| compound | space group | case | method | result | observed |
|---|---|---|---|---|---|
| ScYF₆ | #166 | - | DFT-r2SCAN | crystal density 4.29 g/cm^3; decomposition energy ΔEd (compound minus competing phases) 273 meV per atom; atomisation energy per atom 5.78 eV atom⁻¹ | - |
| Ti₂Ca₃Sr₃Ge₄O₁₈ | #1 | - | DFT-r2SCAN | net magnetization 0.00 μ_B/atom | - |
| Fe₈ZnCu₃O₁₆ | #1 | - | r2SCAN+U | shear modulus 66 GPa; elastic modulus 176 GPa | - |
| Ti2CuSn | I4/mmm | no spin | DFT-r2SCAN | calculated bandgap energy 0.00 eV | - |
| Ni₅Cu₂O₈ | #87 | - | r2SCAN+U | largest site-resolved magnetic moment 1.67 μ_B; magnetisation μ0M 0.00 T; energy change from FM to the most stable non-FM ordering -82 meV per magnetic atom | - |
| LaGaHf2O6 | Pmc21 | - | DFT-HSE06 | calculated bandgap energy 3.68 eV | - |
| delafossite CuCoO2 | R-3m | - | DFT-r2SCAN | formation energy -1.11 eV atom⁻¹ | - |
| fluorite-type barium fluoride | - | - | DFT-HSE06 | calculated Eg^dir 8.87 eV | smallest direct gap 11.0 eV (fluorite, single crystal, Γ15-Γ1 interband transition, above exciton peak, reflection spectra) |
| Fe4CoSiB2 | I4/mcm | (110) surface | DFT-r2SCAN | surface energy 2.26 J/m^2 | - |
| AuP | P21/c | - | r2SCAN+rVV10 | crystal density 8.33 g/cm^3; atomisation energy per atom 3.78 eV atom⁻¹ | - |
| zinc titanium nitride | #26 | - | DFT-r2SCAN | crystal density 4.92 g/cm^3; decomposition energy ΔEd (compound minus competing phases) 13 meV per atom; atomisation energy per atom 4.98 eV atom⁻¹ | - |
| PdFe₂S₄ | #8 | - | r2SCAN+rVV10 | volume 16.2 A^3/atom | - |
| BaYCu2O5 | P4/mmm | double counting: following, bands: pbesol, kelvin: 600 | PBEsol+DMFT at 600 K, paramagnetic | charge gap of the paramagnetic DMFT solution 0.0 eV; DMFT mass enhancement 1.52; DMFT electronic specific heat coefficient per formula unit 17.3 mJ/(mol K²); largest screened local moment along one axis from paramagnetic DMFT 0.24 μ_B; maximum DMFT instantaneous local moment √⟨m_z²⟩ 0.90 μ_B | - |
| K₈SrCdW₄ReO₂₄As | #1 | - | DFT-r2SCAN | volume 18.7 A^3/atom | - |
| W₂V₂SrRa₃O₁₂ | #148 | - | DFT-HSE06 | formation energy -2.64 eV atom⁻¹ | - |
| Al₄NiCe | #63 | - | DFT-r2SCAN | shear modulus 69 GPa; elastic modulus 164 GPa | - |